compound  symmetry  case  experiment  method  mean electron effective mass [m_e]
C12O12Ru4S4  I-43m, no. 217  1.5 GPa  -  GLLB-SC  3.76
Nb2O5  C2/m, no. 12  [100]–[010] shear strain: +3.38%  unstrained Nb2O5 (phase not stated): electron mass 3 m_e (density-of-states)  PBEsol  0.71